| crystal | symmetry | case | functional | total energy per atom referenced to zero strain [meV atom⁻¹] | average in-plane stress (σ_xx + σ_yy)/2 (tensile > 0) [GPa] |
|---|---|---|---|---|---|
| WMoS3Se | P3m1, trigonal | (0001) biaxial strain, ε_∥ = +1.6%, ε_⊥ = 0 | PBE+D3(BJ) | 7.500 | 4.211 |